Simulation summary

Compound; Space group; Functional; Result
SbSe; P-3m1; G₀W₀@HSE06 with spin-orbit coupling; "E_inv (G0W0, negative for inverted bands) -0.14 eV; G0W0 class margin 0.14 eV; lasting inversion energy from one-shot GW 0.00 eV"
CaIn₂As₂; R3̄m, #166; G₀W₀@HSE06 with spin-orbit coupling; "E_inv (G0W0, negative for inverted bands) 0.69 eV; G0W0 class margin 0.69 eV; lasting inversion energy from one-shot GW 0.69 eV"
rhombohedral As; -; G₀W₀@HSE06 with spin-orbit coupling; "E_inv (G0W0, negative for inverted bands) -2.10 eV; G0W0 class margin 0.47 eV; lasting inversion energy from one-shot GW 0.00 eV"
half-Heusler LuPtSb; -; G₀W₀@HSE06 with spin-orbit coupling; "E_inv (G0W0, negative for inverted bands) 0.27 eV; G0W0 class margin 0.27 eV"
tellurantimony (Sb₂Te₃); -; G₀W₀@HSE06 with spin-orbit coupling; "E_inv (G0W0, negative for inverted bands) 0.08 eV; G0W0 class margin 0.08 eV"
In₄GeSb₂Te; I4̄2m, #121; G₀W₀@HSE06 with spin-orbit coupling; "E_inv (G0W0, negative for inverted bands) 0.24 eV; G0W0 class margin 0.24 eV; lasting inversion energy from one-shot GW 0.24 eV"
half-Heusler LiInSn; -; G₀W₀@HSE06 with spin-orbit coupling; "E_inv (G0W0, negative for inverted bands) -0.04 eV; G0W0 class margin 0.04 eV; lasting inversion energy from one-shot GW -0.04 eV"
Bi2AsS2; C2/m; G₀W₀@HSE06 with spin-orbit coupling; "E_inv (G0W0, negative for inverted bands) 0.48 eV; G0W0 class margin 0.48 eV; lasting inversion energy from one-shot GW 0.48 eV"
Ca2Sn; P4/nmm; G₀W₀@HSE06 with spin-orbit coupling; "E_inv (G0W0, negative for inverted bands) 0.82 eV; G0W0 class margin 0.82 eV"
CuAu-ordered In₀.₅Ga₀.₅Sb; P4̄m2, #115; G₀W₀@HSE06 with spin-orbit coupling; "E_inv (G0W0, negative for inverted bands) 0.30 eV; G0W0 class margin 0.30 eV; lasting inversion energy from one-shot GW 0.30 eV"
In2SnTe; I-42d; G₀W₀@HSE06 with spin-orbit coupling; "E_inv (G0W0, negative for inverted bands) 0.15 eV; G0W0 class margin 0.15 eV; lasting inversion energy from one-shot GW 0.15 eV"
Bi₂GeSe₄; R3̄m, #166; G₀W₀@HSE06 with spin-orbit coupling; "E_inv (G0W0, negative for inverted bands) 0.48 eV; G0W0 class margin 0.48 eV"
Te; Pm-3m; G₀W₀@HSE06 with spin-orbit coupling; "E_inv (G0W0, negative for inverted bands) -0.08 eV; G0W0 class margin 0.08 eV"
Os₂TiGe; Fm3̄m, #225; G₀W₀@HSE06 with spin-orbit coupling; "E_inv (G0W0, negative for inverted bands) 0.47 eV; G0W0 class margin 0.47 eV"